First-principles data

crystal  case  functional  remark  result
attack of OH⁻(aq) that breaks the Ge–O bond of GeF₃-OSi(OH)₃ (a cluster representing germanium silicate)  explicit solvation by 3 further H2O, 1 mol dm⁻³ etchant, by an associative mechanism  PBE0-D3(BJ)/SMD//B3LYP-D4  this method missed its lab check; in ωB97M-V/SMD it lies below a neighboring minimum, so is no barrier from that side  ΔG(TS2, 2 H transfers) vs. separated reactants at 25 °C -69.3 kJ mol⁻¹; ΔG(TS4) vs. separated reactants (2 H transfers, 25 °C) -91.6 kJ mol⁻¹; ΔG (separated reactants → TS5, H transfer, T = 25 °C) -95.0 kJ mol⁻¹
outward diffusion of H at the Mo(111) surface  1.9 H atoms/nm², from its most stable site up to 2.15 Å deep to that on the surface  RPBE on rescaled rev-vdW-DF2 geometries  the same calculation in rev-vdW-DF2 missed its lab check; run without spin, though it may be magnetic  overall electronic energy barrier (w/o ZPVE) 0.38 eV